Computed values

Mg2Sc2Te5 (space group C2/m) was studied in r2SCAN+rVV10, where its formation energy equals -1.19 eV/atom. GaSbSe (space group Pm) was studied in r2SCAN, where its density equals 5.14 g/cm³, its energy above competing phases equals 38 meV/atom and its cohesive energy equals 3.06 eV/atom.